Simulation summary

| crystal | space group | case | method | remark | theoretical band gap [eV] |
|---|---|---|---|---|---|
| SnSi₂Ge₃ | No. 156 | at 3 GPa | r2SCAN | doubtful: the gap is so narrow that the bands may be crossed or inverted | 0.14 |